Calculated properties

crystal	case	functional	remark	result
gaseous RuO(OH)⁺	singlet, cation of: hydroxooxoruthenium	ωB97X-D3(BJ)	-	Hirshfeld partial charge on ruthenium 1.06 e; Hirshfeld charge of the lone O atom attached to the central Ru atom -0.08 e; net Hirshfeld charge of the hydroxide ligand 0.01 e
gaseous RuO2F⁺	triplet, cation of: fluorodioxoruthenium	ωB97X-D3(BJ)	a ground state's spin is unsure	Hirshfeld partial charge on ruthenium 1.24 e; minimum Hirshfeld charge on a single O atom -0.07 e; maximum O partial atomic charge (Hirshfeld) -0.04 e; Hirshfeld partial charge on fluorine -0.12 e; Hirshfeld spin on Ru 1.34; lowest Hirshfeld spin population on a single O atom -0.04
gaseous Ru(NH2)3⁻	singlet, anion of: triamidoruthenium	ωB97X-D3(BJ)	-	Hirshfeld partial charge on ruthenium -0.01 e; charge on each amido ligand (Hirshfeld) -0.33 e
gaseous RuOF3⁻	singlet, anion of: trifluorooxoruthenium	ωB97X-D3(BJ)	a ground state's spin is unsure	Hirshfeld partial charge on ruthenium 0.59 e; Hirshfeld partial charge on oxygen -0.40 e; Hirshfeld charge on each F atom -0.40 e
gaseous RuF2⁻	quartet, anion of: ruthenium difluoride	ωB97X-D3(BJ)	-	Hirshfeld partial charge on ruthenium -0.11 e; Hirshfeld charge on each F atom -0.45 e; Hirshfeld spin on Ru 2.77; Hirshfeld spin on each F 0.12
gaseous Ru(C4H6)(CO)3⁺	doublet, cation of: (butadiene)tricarbonylruthenium	ωB97X-D3(BJ)	-	Hirshfeld partial charge on ruthenium 0.38 e; Hirshfeld charge on the butadiene ligand 0.32 e; Hirshfeld partial charge on each coordinated CO 0.10 e; Hirshfeld spin on Ru 0.56; Hirshfeld spin population on the butadiene ligand 0.25; lowest spin population on any one carbonyl ligand from Hirshfeld analysis 0.05
gaseous RuH2(CO)4	name: tetracarbonyldihydridoruthenium	ωB97X-D3(BJ)	-	Hirshfeld partial charge on ruthenium 0.19 e; Hirshfeld charge on each H atom -0.08 e; lowest Hirshfeld charge on any carbonyl ligand -0.02 e; most positive Hirshfeld charge on a single CO ligand 0.00 e
gaseous Ru(PH3)⁺	quartet, cation of: (phosphine)ruthenium	ωB97X-D3(BJ)	-	Hirshfeld partial charge on ruthenium 0.64 e; Hirshfeld charge of the phosphine ligand 0.36 e; Hirshfeld spin on Ru 2.93; Hirshfeld ρ_spin(PH₃) 0.07
gaseous Ru(CO)3(thf)	name: tricarbonyl(tetrahydrofuran)ruthenium	ωB97X-D3(BJ)	-	Hirshfeld partial charge on ruthenium 0.13 e; lowest Hirshfeld charge on any carbonyl ligand -0.13 e; most positive Hirshfeld charge on a single CO ligand -0.11 e; Hirshfeld charge on the tetrahydrofuran ligand 0.23 e
gaseous RuO2I	name: iododioxoruthenium	ωB97X-D3(BJ)	-	Hirshfeld partial charge on ruthenium 0.61 e; Hirshfeld charge on each O atom -0.28 e; Hirshfeld partial charge on iodine -0.06 e; Hirshfeld spin on Ru 0.60; Hirshfeld spin on each O 0.09; Hirshfeld spin on I 0.22
gaseous Ru(allyl)2⁻	doublet, anion of: bis(allyl)ruthenium	ωB97X-D3(BJ)	-	Hirshfeld partial charge on ruthenium 0.19 e; Hirshfeld charge on each allyl ligand -0.60 e; Hirshfeld spin on Ru 0.97; Hirshfeld spin population on each allyl ligand 0.01
gaseous Ru(EtCp)⁺	singlet, cation of: (ethylcyclopentadienyl)ruthenium	ωB97X-D3(BJ)	-	Hirshfeld partial charge on ruthenium 0.60 e; Hirshfeld charge of the ethylcyclopentadienyl group 0.40 e